Computed values

HSE06 predicts that ScAgSn in Imm2 (at the lattice parameters of ScAgGa) has a calculated energy band gap of 0.00 eV.
r2SCAN predicts that ordered Mg0.75Zn0.25O in Pmmm ((001) in-plane biaxial strain of -2.4%) has an a of 2.913 Å, a length of lattice vector b of 4.112 Å, a lattice parameter c of 6.046 Å, a density of 4.638 g/cm^3, an average nearest-neighbor distance of 2.056 Å and a minimum first-shell coordination distance d_min of Mg of 2.056 Å.
SCAN predicts that MgSc2HfN4 in P2/m (remark: doubtful: the gap is so narrow that the bands may be crossed or inverted) has a calculated energy band gap of 0.13 eV.
r2SCAN predicts that ordered Hg0.6Zn0.4Se0.4Te0.6 in R3m has a volume per atom of 30.3 Å^3/atom.
PBEsol gives PdPt3Ag2Ga2 in I4mm a longitudinal wave speed c_L in a polycrystal of 4.239 km s⁻¹, a shear sound speed (polycrystalline) of 2.009 km s⁻¹ and a Debye temperature derived from elastic moduli of 272.8 K.
r2SCAN predicts that CaMgAgY in F-43m (+3.6% [110] uniaxial strain, lateral dimensions fixed) (remark: without LO-TO splitting) has a top zone-centre optical mode of 226 cm⁻¹.
r2SCAN+D3(BJ)-ATM predicts that Fr2K2OI2 in I4/mmm has a CBM effective mass of 0.32 mₑ.
LDA predicts that SnGe3 in I-42d has a volume per atom of 25.2 Å^3/atom.